First-principles data

crystal  space group  system  method  remark  result
W-site Ge in free-standing 2H-WS2 single layer  -  -  dielectric-dependent range-separated hybrid r2SCAN  such values missed their lab check  transition level ε(2-/1-) measured from the VBM 2.41 eV; transition level ε(2-/1-) measured down from the CBM 0.52 eV; charge-state transition energy E(-1/-2) on the absolute vacuum scale -4.02 eV
Y adatom on a freestanding h-BN monolayer  -  -  HSE06  such values missed their lab check  transition level ε(1+/2+) measured from the VBM -0.56 eV; charge-state transition energy E(+2/+1) on the absolute vacuum scale -7.13 eV; transition level ε(0/1+) measured from the VBM 2.68 eV; charge-state transition energy E(+1/0) on the absolute vacuum scale -3.88 eV
zeta-Nb2O5  -  gadolinium on the niobium site  HSE06  a charge may not be stable; the host's gap is unsure; 4f levels left out  transition level ε(1-/0) measured from the VBM 1.14 eV; transition level ε(1-/0) measured down from the CBM 3.03 eV; transition level ε(2-/1-) measured from the VBM 1.16 eV; transition level ε(2-/1-) measured down from the CBM 3.02 eV
Al2MgO4 spinel  -  carbon on the oxygen site  DD-RSH-CAM  the host's gap may be too wide  transition level ε(3+/4+) measured from the VBM 3.55 eV; transition level ε(3+/4+) measured down from the CBM 5.69 eV; transition level ε(0/1+) measured from the VBM 4.50 eV; transition level ε(0/1+) measured down from the CBM 4.74 eV; transition level ε(1-/0) measured from the VBM 5.61 eV; transition level ε(1-/0) measured down from the CBM 3.62 eV
single Cu atom adsorbed on suspended single-layer black phosphorus  -  -  dielectric-dependent range-separated hybrid r2SCAN  such values missed their lab check  transition level ε(0/1+) measured from the VBM 1.17 eV; transition level ε(0/1+) measured down from the CBM 0.98 eV; charge-state transition energy E(+1/0) on the absolute vacuum scale -4.59 eV; transition level ε(1-/0) measured from the VBM 1.62 eV; transition level ε(1-/0) measured down from the CBM 0.53 eV; charge-state transition energy E(0/-1) on the absolute vacuum scale -4.13 eV
monoclinic ZrO2  P21/c  interstitial Cr  DD-RSH-CAM  a lower state may be missing; less sure for a partly filled d or f shell; this method missed its lab check  transition level ε(3+/4+) measured from the VBM 0.84 eV; transition level ε(3+/4+) measured down from the CBM 5.44 eV; transition level ε(2+/3+) measured from the VBM 2.81 eV; transition level ε(2+/3+) measured down from the CBM 3.47 eV; transition level ε(1+/2+) measured from the VBM 4.83 eV; transition level ε(1+/2+) measured down from the CBM 1.46 eV
CH-for-Se substitution in a suspended 2H-WSe2 monolayer  -  -  HSE06  a shallow level, mostly set by the cell's size; depends on the cell's size; such values missed their lab check  transition level ε(1-/0) measured from the VBM 0.49 eV; transition level ε(1-/0) measured down from the CBM 1.59 eV; charge-state transition energy E(0/-1) on the absolute vacuum scale -4.98 eV
P_S–V_S complex with both defects in the same S plane of free-standing monolayer 2H-MoS2  -  -  r2SCAN+rVV10 + spin-orbit coupling  such values missed their lab check  transition level ε(2-/1-) measured from the VBM 2.41 eV; transition level ε(2-/1-) measured down from the CBM -0.68 eV; charge-state transition energy E(-1/-2) on the absolute vacuum scale -3.71 eV
Al7InN8  Cm  phosphorus interstitial defect, an ordered alloy  r2SCAN with HSE06 band edges  a lower state may be missing; the guest may have taken a host atom's site; an unsure finite-size correction; the host's gap may be too narrow  transition level ε(3+/5+) measured from the VBM 1.31 eV; transition level ε(3+/5+) measured down from the CBM 3.22 eV
monoclinic HfO2  P21/c  interstitial Hf, net spin 0 μB at charge +4 and 1 μB at charge +3  HSE06  an unsure charge correction  transition level ε(3+/4+) measured from the VBM 3.26 eV; transition level ε(3+/4+) measured down from the CBM 2.46 eV
α-Al2O3  -  gadolinium on the aluminum site  HSE06  a charge may not be stable; the host's gap may be too narrow; 4f levels left out  transition level ε(0/1+) measured from the VBM 0.48 eV; transition level ε(0/1+) measured down from the CBM 7.63 eV
an extra In atom in amorphous SiOₓ with x = 1.5  -  mean over cells' lowest sites  HSE06 on r2SCAN geometries  not checked against measurements; the glass is a bond-switching model  transition level ε(0/1+) measured from the VBM 2.64 eV
diamond cubic Si  Fd-3m  interstitial Y, in its lowest form at each charge  DD-r2SCAN  the spin is unsure  transition level ε(1+/2+) measured from the VBM 0.54 eV; pressure coefficient of the (+2/+1) transition level relative to the valence band maximum -15 meV/GPa; pressure coefficient of EC − ε(+2/+1) -2 meV/GPa
CuAu-ordered GaAlAs2  P-4m2  C on Ga's site, an ordered alloy  r2SCAN with HSE06 band edges  this method missed its lab check  transition level ε(0/1+) measured from the VBM 1.13 eV; transition level ε(0/1+) measured down from the CBM 0.72 eV; transition level ε(1-/0) measured from the VBM 1.52 eV; transition level ε(1-/0) measured down from the CBM 0.32 eV
ZnGaInO4  P2/m  defect pair of an oxygen vacancy and tin on the gallium site, with its cations ordered, on the O site with 1 Ga + 3 In neighbours at a mean 2.15 Å, net spin 0 μB at charge +3 and 1 μB at charge +2, in a metastable form at charge +2  r2SCAN  one charge is never the lowest (negative U); the pair isn't bound at some charges; this method missed its lab check  transition level ε(2+/3+) measured from the VBM 0.59 eV; transition level ε(2+/3+) measured down from the CBM 1.20 eV
Al7ScN8  Cm  chlorine interstitial defect, an ordered alloy  r2SCAN with HSE06 band edges  a lower state may be missing; not converged with the cell's size; an unsure finite-size correction; the host's gap may be too narrow; the guest may have taken a host atom's site  transition level ε(2+/3+) measured from the VBM 0.83 eV; transition level ε(2+/3+) measured down from the CBM 4.51 eV
Mo substituting for Se beside an empty Se site in the other Se sublayer of an unsupported 2H-MoSe2 monolayer  -  -  r2SCAN+rVV10  such values missed their lab check  transition level ε(2-/1-) measured from the VBM 2.25 eV; transition level ε(2-/1-) measured down from the CBM -0.68 eV; charge-state transition energy E(-1/-2) on the absolute vacuum scale -3.33 eV
2H-MoTe2  -  silicon on the molybdenum site  G₀W₀@r2SCAN + r2SCAN+rVV10 relaxation energies  not converged with the cell's size; a charge may not be stable; not checked against measurements  transition level ε(1+/2+) measured from the VBM 0.01 eV
vacancy of Se beside a vacancy of Se across the layer in free-standing monolayer SnSe (puckered)  -  -  rev-vdW-DF2  one charge is never the lowest in HSE06 (negative U); an unsure charge correction; such values missed their lab check  transition level ε(1+/2+) measured from the VBM 0.27 eV; transition level ε(1+/2+) measured down from the CBM 0.74 eV; charge-state transition energy E(+2/+1) on the absolute vacuum scale -4.26 eV
B-Ta2O5  -  iridium on the tantalum site  DD-RSH-CAM  spin-orbit coupling matters here, and is left out; less sure for a partly filled d or f shell  transition level ε(0/1+) measured from the VBM 2.08 eV; transition level ε(0/1+) measured down from the CBM 3.58 eV; transition level ε(1-/0) measured from the VBM 2.81 eV; transition level ε(1-/0) measured down from the CBM 2.84 eV; transition level ε(2-/1-) measured from the VBM 3.20 eV; transition level ε(2-/1-) measured down from the CBM 2.45 eV
ZrHfO4  P2_1  silicon interstitial defect, an ordered alloy  DD-RSH-CAM  a lower state may be missing; a charge may not be stable; this method missed its lab check  transition level ε(1+/2+) measured from the VBM 5.00 eV; transition level ε(1+/2+) measured down from the CBM 1.74 eV; transition level ε(0/1+) measured from the VBM 5.05 eV; transition level ε(0/1+) measured down from the CBM 1.69 eV
4H-SiC  -  defect pair of a silicon vacancy and a silicon vacancy, on the hexagonal site of Si and the hexagonal site of Si, net spin 6 μB at charge -2 and 5 μB at charge -3, in a metastable form at charge -2  HSE06  the same atoms are lower as another defect; the spin is unsure; the pair isn't bound at some charges  transition level ε(3-/2-) measured from the VBM 2.04 eV; transition level ε(3-/2-) measured down from the CBM 1.10 eV
WO3  P2_1/c  carbon on the oxygen site, on the 4e site with 2 W neighbours at a mean 1.97 Å  DD-RSH-CAM  not converged with the cell's size; a lower state may be missing; an unsure finite-size correction  transition level ε(5+/6+) measured from the VBM 2.99 eV; transition level ε(5+/6+) measured down from the CBM 0.88 eV
vacancy of Se beside a vacancy of Se across the layer in free-standing monolayer GeSe (puckered)  -  -  dielectric-dependent range-separated hybrid r2SCAN  the same atoms are lower as another defect; such values missed their lab check  transition level ε(0/1+) measured from the VBM 0.50 eV; transition level ε(0/1+) measured down from the CBM 2.15 eV; charge-state transition energy E(+1/0) on the absolute vacuum scale -5.01 eV; transition level ε(1-/0) measured from the VBM 1.70 eV; transition level ε(1-/0) measured down from the CBM 0.95 eV; charge-state transition energy E(0/-1) on the absolute vacuum scale -3.81 eV
beta-Si3N4  P63/m  Pd on Si's site  HSE06  less sure for a partly filled d or f shell; the host's gap may be too narrow  transition level ε(0/1+) measured from the VBM 0.38 eV; transition level ε(0/1+) measured down from the CBM 5.39 eV; transition level ε(1-/0) measured from the VBM 1.43 eV; transition level ε(1-/0) measured down from the CBM 4.34 eV; transition level ε(2-/1-) measured from the VBM 2.66 eV; transition level ε(2-/1-) measured down from the CBM 3.10 eV
zinc-blende GeSi  -  strontium on the silicon site  HSE06  a charge may not be stable; not converged with the cell's size  transition level ε(2-/1-) measured from the VBM 0.81 eV; transition level ε(2-/1-) measured down from the CBM 0.28 eV
Br on Se's site in free-standing monolayer 1T-HfSe2  -  -  r2SCAN+rVV10 + spin-orbit coupling  a shallow level, mostly set by the cell's size; depends on the cell's size; such values missed their lab check  transition level ε(0/1+) measured from the VBM 0.59 eV; transition level ε(0/1+) measured down from the CBM 0.20 eV; charge-state transition energy E(+1/0) on the absolute vacuum scale -5.13 eV
CaF2  Fm-3m  interstitial Ta  HSE06  a lower state may be missing; spin-orbit coupling matters here, and is left out; less sure for a partly filled d or f shell; the host's gap may be too narrow; this method missed its lab check  transition level ε(0/1+) measured from the VBM 8.34 eV; transition level ε(0/1+) measured down from the CBM 1.10 eV; transition level ε(1-/0) measured from the VBM 8.59 eV; transition level ε(1-/0) measured down from the CBM 0.86 eV
an adatom of Cl on free-standing monolayer 1T-SnS2  -  -  dielectric-dependent range-separated hybrid r2SCAN  one charge is never the lowest in HSE06 (negative U); such values missed their lab check  transition level ε(0/1+) measured from the VBM 2.19 eV; transition level ε(0/1+) measured down from the CBM 1.39 eV; charge-state transition energy E(+1/0) on the absolute vacuum scale -5.83 eV; transition level ε(1-/0) measured from the VBM 2.12 eV; transition level ε(1-/0) measured down from the CBM 1.47 eV; charge-state transition energy E(0/-1) on the absolute vacuum scale -5.91 eV
wurtzite BeO  P6_3mc  hydrogen interstitial defect  G₀W₀@r2SCAN + r2SCAN relaxation energies  the host's gap may be too narrow; not converged with the cell's size; not checked against measurements  transition level ε(1-/1+) measured from the VBM 6.42 eV
AlAs  -  gadolinium on the aluminum site  DD-RSH-CAM  a charge may not be stable; 4f levels left out  transition level ε(0/2+) measured from the VBM 0.20 eV; transition level ε(0/2+) measured down from the CBM 2.04 eV
FeSi-type RuSi  P2_13  chromium interstitial defect  r2SCAN with HSE06 band edges  an unsure finite-size correction; a lower state may be missing; spin-orbit coupling matters here, and is left out; less sure for a partly filled d or f shell; this method missed its lab check  transition level ε(2+/3+) measured from the VBM 0.37 eV; transition level ε(2+/3+) measured down from the CBM 0.37 eV